We ran LAK on r2SCAN geometries on an O atom (bonded to 1 In and 3 Zn; to 2 In and 2 Zn without the defect; 2.72 Å from the defect) at interstitial H (charge -1; as H on metal; nearest metals In at 1.8 Å, In at 1.9 Å, Zn at 2.8 Å, Ga at 2.9 Å and Zn at 3.2 Å) in amorphous indium gallium zinc oxide with an atomic ratio of In:Ga:Zn = 5:1:3 (remark: such values missed their lab check; a learned potential made the glass; usually not the lowest form at this charge) and found that its ¹⁷O quadrupole coupling C_Q (eQV_zz/h) is 2.38 MHz.